Calculated properties

Crystal, Symmetry, System, Functional, Remark, Result, measured
MgO, Fm-3m, "Li on Mg's site, in its lowest form at each charge", HSEsol, not checked against measurements, "(-/0) defect level above the top of the valence band 0.33 eV; pressure coefficient of ε(0/-1) − E_V 1 meV/GPa; pressure dependence of the (0/-1) level depth below E_C, d(E_C − E_T)/dP 63 meV/GPa", "MgO (Fm-3m): defect level above the valence band 0.69 eV (single crystal, for Li, acceptor, Li on Mg site, thermal activation energy, thermally stimulated depolarisation)"
interstitial Sc in amorphous Al2O3, -, mean of per-cell minimum-energy sites, DD-PBE0 on r²SCAN geometries, not checked against measurements; a learned potential made the glass; charge or spin leaves the guest in some cells, (+/3+) defect level above the top of the valence band 5.24 eV, -
CuAu-ordered Ga0.5Al0.5As, P-4m2, "C dopant on an Al site, ordered alloy", DD-RSH-CAM, this method missed its lab check, (0/+) defect level above the top of the valence band 1.35 eV; (0/+) defect level below the bottom of the conduction band 0.68 eV; (-/0) defect level above the top of the valence band 1.62 eV; (-/0) defect level below the bottom of the conduction band 0.42 eV, -
lone Sn adatom on free-standing phosphorene-like (puckered) monolayer SnSe, -, -, rev-vdW-DF2, such values missed their lab check, (+/2+) defect level above the top of the valence band 0.40 eV; (+/2+) defect level below the bottom of the conduction band 0.61 eV; (+2/+1) charge transition level relative to the vacuum level -4.13 eV; (0/+) defect level above the top of the valence band 0.43 eV; (0/+) defect level below the bottom of the conduction band 0.58 eV; (+1/0) charge transition level relative to the vacuum level -4.11 eV, -
c-BAs, -, F at an interstitial site, DD-RSH-CAM, a lower state may be missing; this method missed its lab check, (0/+) defect level above the top of the valence band 0.75 eV; (0/+) defect level below the bottom of the conduction band 1.04 eV; (-/0) defect level above the top of the valence band 1.07 eV; (-/0) defect level below the bottom of the conduction band 0.73 eV, -
O at an interstitial site in a-InGaZnO4, -, "at a site where it rests at charge 0 as a peroxide ion, with O bonded to Ga at 1.98 Å, Zn at 2.23 Å, In at 2.25 Å, and O bonded to Ga at 1.97 Å, Zn at 2.43 Å", HSE06 hybrid DFT, "a learned potential made the glass; not checked against measurements, and a related check on crystals missed; one site in one model", (2-/0) defect level above the top of the valence band 1.14 eV, -
ordered Ge0.25Si0.75, P-4m2, "Zn dopant on a Ge site, ordered alloy", DD-RSH-CAM, may be too deep; this method missed its lab check, (-/0) defect level above the top of the valence band 0.29 eV; (-/0) defect level below the bottom of the conduction band 0.61 eV, -
Te interstitial embedded within the layer of free-standing monolayer GaTe, -, -, r²SCAN+rVV10 + SOC, the same atoms are lower as another defect; such values missed their lab check, (0/+) defect level above the top of the valence band -0.25 eV; (0/+) defect level below the bottom of the conduction band 1.96 eV; (+1/0) charge transition level relative to the vacuum level -5.65 eV; (2-/0) defect level above the top of the valence band 1.92 eV; (2-/0) defect level below the bottom of the conduction band -0.21 eV; (0/-2) charge transition level relative to the vacuum level -3.49 eV, -
rutile (TiO2), -, "Ag dopant on a Ti site, total magnetic moment 0 μB for q = -1 and 1 μB for q = -2, metastable configuration at q = -2", r2SCAN meta-GGA, the spin is unsure; depends on the cell's size; this method missed its lab check, (2-/-) defect level above the top of the valence band 0.68 eV; (2-/-) defect level below the bottom of the conduction band 1.54 eV, -
Pd on Mo's site in free-standing monolayer 2H-MoTe2, -, -, r²SCAN+rVV10, such values missed their lab check, (-/0) defect level above the top of the valence band 0.86 eV; (-/0) defect level below the bottom of the conduction band 0.32 eV; (0/-1) charge transition level relative to the vacuum level -4.22 eV; (2-/-) defect level above the top of the valence band 1.58 eV; (2-/-) defect level below the bottom of the conduction band -0.41 eV; (-1/-2) charge transition level relative to the vacuum level -3.50 eV, -
monoclinic HfO2, P21/c, "N on O's site next to a vacancy of O, in its lowest form at each charge", r2SCAN meta-GGA, not checked against measurements, "(0/+) defect level above the top of the valence band 3.25 eV; pressure coefficient of ε(+1/0) − E_V -2 meV/GPa; pressure dependence of the (+1/0) level depth below E_C, d(E_C − E_T)/dP 7 meV/GPa", -
hexagonal La2O3, P-3m1, "Si on O's site, on the 2d site with 4 La + 3 O neighbours at a mean 2.60 Å", DD-RSH-CAM, r2SCAN misplaces the host's 4f levels; a charge may not be stable; the host's gap may be too wide, (4+/5+) defect level above the top of the valence band 3.93 eV; (4+/5+) defect level below the bottom of the conduction band 2.35 eV, -
interstitial O in amorphous In-Ga-Zn oxide (In:Ga:Zn = 3:1:1), -, "at a site where it rests at charge 0 as a peroxide ion, with O bonded to In at 2.11 Å, In at 2.11 Å, and O bonded to Zn at 2.06 Å, In at 2.15 Å", HSE06 (relaxed in HSE06), "a learned potential made the glass; not checked against measurements, and a related check on crystals missed; one site in one model", (2-/0) defect level above the top of the valence band 1.49 eV, -
interstitial In in Si-rich a-SiN:H (13 at.% H), -, mean of per-cell minimum-energy sites, DD-PBE0 on r²SCAN geometries, "not checked against measurements; the glass is a bond-switching model; a charge between them is left out, as it didn't stay on the guest", (+/3+) defect level above the top of the valence band 0.36 eV, -
wurtzite GaN, P63mc, "interstitial Ga, net spin 0 μB at charge +3 and 1 μB at charge +2", DD-r²SCAN, -, (2+/3+) defect level above the top of the valence band 2.15 eV; (2+/3+) defect level below the bottom of the conduction band 1.54 eV, -
3C-SiC, -, "Si vacancy, total magnetic moment 2 μB for q = 0 and 3 μB for q = -1, metastable configuration at q = 0", HSE06 hybrid DFT, may be a broken-symmetry spin state, (-/0) defect level above the top of the valence band 1.32 eV; (-/0) defect level below the bottom of the conduction band 0.90 eV, -